First-principles data

Within r²SCAN, the 96 O atoms in amorphous InGaZnO4 with a low mass density of 4.75 g cm⁻³ (pristine, quenched model 6) (remark: not checked against measurements; a learned potential made the glass) is found to have an O 1s XPS binding energy shift from the all-O average (initial-state approximation, mean of the 7 sites coordinated to 3 In) of -0.16 eV, a mean initial-state ΔEB(O 1s) for the 4 sites with 3 In + 1 Zn coordination (zero at the mean of all O sites) of 0.35 eV, a mean initial-state ΔEB(O 1s) for the 10 sites with 1 In + 2 Ga coordination (zero at the mean of all O sites) of 0.26 eV, an average O 1s binding energy of the 17 atoms bound to 1 In, 1 Ga and 1 Zn relative to that of all O atoms (initial-state approximation) of -0.07 eV, an average O 1s binding energy of the 4 atoms bound to 1 In, 1 Ga and 2 Zn relative to that of all O atoms (initial-state approximation) of 0.38 eV and a mean initial-state ΔEB(O 1s) for the 3 sites with 1 In + 2 Zn coordination (zero at the mean of all O sites) of -0.45 eV.